Calculated properties

r²SCAN gives the 197Au Mössbauer spectrum of tetragonal CaPdAgAu (I4̄m2) a quadrupole splitting (Au) of 2.00 mm/s, a field gradient Vzz (Au) of 18.9 ×10²¹ V/m² and a field gradient's asymmetry (Au) of 0.00.

r²SCAN gives the 193Ir Mössbauer spectrum of hexagonal Lu₅Ir₃ (P6₃/mcm) a quadrupole splitting (Ir) of -1.60 mm/s, a field gradient Vzz (Ir) of -9.80 ×10²¹ V/m² and a field gradient's asymmetry (Ir) of 0.59.

r²SCAN gives the 197Au Mössbauer spectrum of orthorhombic Mg₅Au₂Ge (Pbam) a quadrupole splitting (Au) of 1.44 mm/s, a field gradient Vzz (Au) of 13.6 ×10²¹ V/m² and a field gradient's asymmetry (Au) of 0.10.

r²SCAN predicts that the 197Au Mössbauer spectrum of monoclinic Ba₇Ag₄Au (Cm) has a quadrupole splitting (Au) of -0.58 mm/s, a field gradient Vzz (Au) of -5.17 ×10²¹ V/m² and a field gradient's asymmetry (Au) of 0.59.

r²SCAN predicts that the 197Au Mössbauer spectrum of Au2Zn2In (I4/mmm) has a quadrupole splitting (Au) of -2.91 mm/s, a field gradient Vzz (Au) of -27.5 ×10²¹ V/m² and a field gradient's asymmetry (Au) of 0.00.

r²SCAN predicts that the 193Ir Mössbauer spectrum of trigonal TlHgIrF₆ (P3̄1c) has a quadrupole splitting (Ir) of -0.96 mm/s, a field gradient Vzz (Ir) of -6.19 ×10²¹ V/m² and a field gradient's asymmetry (Ir) of 0.00.

r²SCAN gives the 197Au Mössbauer spectrum of tetragonal Sr₂Pt₃AuGe₄ (P4̄m2) a quadrupole splitting (Au) of 0.80 mm/s, a field gradient Vzz (Au) of 7.58 ×10²¹ V/m² and a field gradient's asymmetry (Au) of 0.00.

r²SCAN+rVV10 predicts that the 197Au Mössbauer spectrum of orthorhombic BaLaAuTeS₂ (Cmcm) has a quadrupole splitting (Au) of 0.92 mm/s, a field gradient Vzz (Au) of 8.22 ×10²¹ V/m² and a field gradient's asymmetry (Au) of 0.57.

r²SCAN predicts that the 193Ir Mössbauer spectrum of orthorhombic YIr₂Ga₃ (Cmcm) has a quadrupole splitting (Ir) of -2.45 mm/s, a field gradient Vzz (Ir) of -14.3 ×10²¹ V/m² and a field gradient's asymmetry (Ir) of 0.83.

r²SCAN+rVV10 predicts that the 193Ir Mössbauer spectrum of monoclinic La₄IrPSe₂ (P2/m) has a quadrupole splitting (Ir) of 5.56 mm/s, a field gradient Vzz (Ir) of 35.8 ×10²¹ V/m² and a field gradient's asymmetry (Ir) of 0.22.

r²SCAN predicts that the 197Au Mössbauer spectrum of orthorhombic V₆AuAl₅ (Immm) has a quadrupole splitting (Au) of 2.42 mm/s, a field gradient Vzz (Au) of 20.3 ×10²¹ V/m² and a field gradient's asymmetry (Au) of 0.89.

r²SCAN+rVV10 predicts that the 197Au Mössbauer spectrum of orthorhombic BaAu₂InS₄ (I222) has a quadrupole splitting (Au) of -3.04 mm/s, a field gradient Vzz (Au) of -28.6 ×10²¹ V/m² and a field gradient's asymmetry (Au) of 0.16.

r²SCAN predicts that the 197Au Mössbauer spectrum of orthorhombic La₃AgAu (Cmcm) has a quadrupole splitting (Au) of -0.36 mm/s, a field gradient Vzz (Au) of -3.33 ×10²¹ V/m² and a field gradient's asymmetry (Au) of 0.23.

r²SCAN gives the 193Ir Mössbauer spectrum of Ir2Ga5 (C2/c) a quadrupole splitting (Ir) of -1.88 mm/s, a field gradient Vzz (Ir) of -11.6 ×10²¹ V/m² and a field gradient's asymmetry (Ir) of 0.57.

r²SCAN predicts that the 193Ir Mössbauer spectrum of monoclinic La₂IrAgGa (P2₁/m) has a quadrupole splitting (Ir) of 5.00 mm/s, a field gradient Vzz (Ir) of 29.4 ×10²¹ V/m² and a field gradient's asymmetry (Ir) of 0.81.

r²SCAN gives the 197Au Mössbauer spectrum of tetragonal Cu₂AgAu (P4/mmm) a quadrupole splitting (Au) of 0.16 mm/s, a field gradient Vzz (Au) of 1.54 ×10²¹ V/m² and a field gradient's asymmetry (Au) of 0.00.

r²SCAN predicts that the 197Au Mössbauer spectrum of orthorhombic BaAuGe₂ (Cmcm) has a quadrupole splitting (Au) of 4.75 mm/s, a field gradient Vzz (Au) of 42.8 ×10²¹ V/m² and a field gradient's asymmetry (Au) of 0.54.

r²SCAN gives the 197Au Mössbauer spectrum of rhombohedral CoAuS₂ (R3̄m) a quadrupole splitting (Au) of -4.84 mm/s, a field gradient Vzz (Au) of -45.6 ×10²¹ V/m² and a field gradient's asymmetry (Au) of 0.00.

r²SCAN+rVV10 gives the 197Au Mössbauer spectrum of orthorhombic La₂AuSe (Cmcm) a quadrupole splitting (Au) of -3.51 mm/s, a field gradient Vzz (Au) of -30.3 ×10²¹ V/m² and a field gradient's asymmetry (Au) of 0.75.

r²SCAN gives the 193Ir Mössbauer spectrum of orthorhombic SrLa₃Ir (Imma) a quadrupole splitting (Ir) of -2.74 mm/s, a field gradient Vzz (Ir) of -17.7 ×10²¹ V/m² and a field gradient's asymmetry (Ir) of 0.10.

r²SCAN gives the 197Au Mössbauer spectrum of orthorhombic Ti₆Pd₅Au (Cmmm) a quadrupole splitting (Au) of -1.35 mm/s, a field gradient Vzz (Au) of -12.8 ×10²¹ V/m² and a field gradient's asymmetry (Au) of 0.02.

r²SCAN gives the 197Au Mössbauer spectrum of tetragonal CaMg₉Au₂ (I4₁/amd) a quadrupole splitting (Au) of 1.10 mm/s, a field gradient Vzz (Au) of 10.1 ×10²¹ V/m² and a field gradient's asymmetry (Au) of 0.42.

r²SCAN gives the 197Au Mössbauer spectrum of orthorhombic RhAuZn₄ (Immm) a quadrupole splitting (Au) of -2.97 mm/s, a field gradient Vzz (Au) of -27.7 ×10²¹ V/m² and a field gradient's asymmetry (Au) of 0.25.

r²SCAN gives the 197Au Mössbauer spectrum of orthorhombic Y₃Au₂In₂ (Cmmm) a quadrupole splitting (Au) of 4.04 mm/s, a field gradient Vzz (Au) of 37.6 ×10²¹ V/m² and a field gradient's asymmetry (Au) of 0.26.